Simulation summary

Calculations on Ba2ScMg2Bi4 (C2/m) with r2SCAN+rVV10 yield a Fermi-level DOS projected onto Ba 5d orbitals (per eV per Ba atom) of 0.072, a Fermi-level DOS projected onto Sc 3d orbitals (per eV per Sc atom) of 0.29, a Fermi-level DOS projected onto Bi 6s orbitals (per eV per Bi atom) of 0.005 and a Fermi-level DOS projected onto Bi 6p orbitals (per eV per Bi atom) of 0.23.

Calculations on ZrHf₂ (Cmcm, orthorhombic) with r²SCAN yield a Fermi-level DOS projected onto Hf 5d orbitals (per eV per Hf atom) of 0.51 and a Fermi-level DOS projected onto Zr 4d orbitals (per eV per Zr atom) of 0.65.

With r²SCAN, we obtain for Hf₃PuCe₂N₆ (C2/m, monoclinic) a Fermi-level DOS projected onto Ce 5d orbitals (per eV per Ce atom) of 0.54, a Fermi-level DOS projected onto Ce 4f orbitals (per eV per Ce atom) of 1.43, a Fermi-level DOS projected onto Pu 6d orbitals (per eV per Pu atom) of 0.49, a Fermi-level DOS projected onto Pu 5f orbitals (per eV per Pu atom) of 1.37, a Fermi-level DOS projected onto Hf 5d orbitals (per eV per Hf atom) of 0.22 and a Fermi-level DOS projected onto N 2p orbitals (per eV per N atom) of 0.059.

Calculations on SnGaS₃ (P2₁, monoclinic) with r2SCAN+rVV10 yield a Fermi-level DOS projected onto Ga 4s orbitals (per eV per Ga atom) of 0.004, a Fermi-level DOS projected onto Ga 4p orbitals (per eV per Ga atom) of 0.026, a Fermi-level DOS projected onto Sn 5s orbitals (per eV per Sn atom) of 0.31, a Fermi-level DOS projected onto Sn 5p orbitals (per eV per Sn atom) of 0.051 and a Fermi-level DOS projected onto S 3p orbitals (per eV per S atom) of 0.18.

Calculations on CrW₆Ti (P4/mmm, tetragonal) with r²SCAN yield a Fermi-level DOS projected onto Ti 3d orbitals (per eV per Ti atom) of 0.38, a Fermi-level DOS projected onto W 5d orbitals (per eV per W atom) of 0.26 and a Fermi-level DOS projected onto Cr 3d orbitals (per eV per Cr atom) of 0.40.

Calculations on Ga₃Au₉La (C2/m, monoclinic) with r²SCAN yield a Fermi-level DOS projected onto La 5d orbitals (per eV per La atom) of 0.67, a Fermi-level DOS projected onto La 4f orbitals (per eV per La atom) of 0.083, a Fermi-level DOS projected onto Au 5d orbitals (per eV per Au atom) of 0.084, a Fermi-level DOS projected onto Ga 4s orbitals (per eV per Ga atom) of 0.11 and a Fermi-level DOS projected onto Ga 4p orbitals (per eV per Ga atom) of 0.29.

Calculations on Y3Pd2Ag3 (P-62m) with r²SCAN yield a Fermi-level DOS projected onto Y 4d orbitals (per eV per Y atom) of 1.15, a Fermi-level DOS projected onto Pd 4d orbitals (per eV per Pd atom) of 0.12 and a Fermi-level DOS projected onto Ag 4d orbitals (per eV per Ag atom) of 0.047.

With r²SCAN, we obtain for RuY₅ (C2/m, monoclinic) a Fermi-level DOS projected onto Y 4d orbitals (per eV per Y atom) of 0.73 and a Fermi-level DOS projected onto Ru 4d orbitals (per eV per Ru atom) of 0.25.

Calculations on HfPu₃K₄Te₈ (R-3m, rhombohedral) with r2SCAN+rVV10 yield a Fermi-level DOS projected onto Pu 6d orbitals (per eV per Pu atom) of 0.21, a Fermi-level DOS projected onto Pu 5f orbitals (per eV per Pu atom) of 2.33, a Fermi-level DOS projected onto Hf 5d orbitals (per eV per Hf atom) of 0.45, a Fermi-level DOS projected onto Te 5s orbitals (per eV per Te atom) of 0.004 and a Fermi-level DOS projected onto Te 5p orbitals (per eV per Te atom) of 0.031.

With r²SCAN, we obtain for Y₅GeAs₄ (I4/m, tetragonal) a Fermi-level DOS projected onto Y 4d orbitals (per eV per Y atom) of 0.24, a Fermi-level DOS projected onto Ge 4s orbitals (per eV per Ge atom) of 0.004, a Fermi-level DOS projected onto Ge 4p orbitals (per eV per Ge atom) of 1.33, a Fermi-level DOS projected onto As 4s orbitals (per eV per As atom) of 0.003 and a Fermi-level DOS projected onto As 4p orbitals (per eV per As atom) of 0.24.

With r²SCAN, we obtain for Sr5InAl5 (P-6m2) a Fermi-level DOS projected onto Sr 4d orbitals (per eV per Sr atom) of 0.50, a Fermi-level DOS projected onto In 5s orbitals (per eV per In atom) of 0.011, a Fermi-level DOS projected onto In 5p orbitals (per eV per In atom) of 1.59 and a Fermi-level DOS projected onto Al 3p orbitals (per eV per Al atom) of 0.35.

With r²SCAN, we obtain for Ag₈Cu₄La (I4/mmm, tetragonal) a Fermi-level DOS projected onto La 5d orbitals (per eV per La atom) of 1.04, a Fermi-level DOS projected onto La 4f orbitals (per eV per La atom) of 0.094, a Fermi-level DOS projected onto Cu 3d orbitals (per eV per Cu atom) of 0.093 and a Fermi-level DOS projected onto Ag 4d orbitals (per eV per Ag atom) of 0.046.

Calculations on AlCu (Pm-3m, cubic) with r²SCAN yield a Fermi-level DOS projected onto Cu 3d orbitals (per eV per Cu atom) of 0.067 and a Fermi-level DOS projected onto Al 3p orbitals (per eV per Al atom) of 0.12.

With r²SCAN, we obtain for ScRu2Sn (Fm-3m) a Fermi-level DOS projected onto Sc 3d orbitals (per eV per Sc atom) of 0.48, a Fermi-level DOS projected onto Ru 4d orbitals (per eV per Ru atom) of 1.23, a Fermi-level DOS projected onto Sn 5s orbitals (per eV per Sn atom) of 0.071 and a Fermi-level DOS projected onto Sn 5p orbitals (per eV per Sn atom) of 0.37.

Calculations on RhNbTe₂ (P2₁/c, monoclinic) with r2SCAN+rVV10 yield a Fermi-level DOS projected onto Rh 4d orbitals (per eV per Rh atom) of 0.43, a Fermi-level DOS projected onto Nb 4d orbitals (per eV per Nb atom) of 0.44, a Fermi-level DOS projected onto Te 5s orbitals (per eV per Te atom) of 0.006 and a Fermi-level DOS projected onto Te 5p orbitals (per eV per Te atom) of 0.18.

Calculations on In₃ZnTi₄ (P4/mmm, tetragonal) with r²SCAN yield a Fermi-level DOS projected onto Ti 3d orbitals (per eV per Ti atom) of 0.80, a Fermi-level DOS projected onto Zn 3d orbitals (per eV per Zn atom) of 0.012, a Fermi-level DOS projected onto In 5s orbitals (per eV per In atom) of 0.008 and a Fermi-level DOS projected onto In 5p orbitals (per eV per In atom) of 0.098.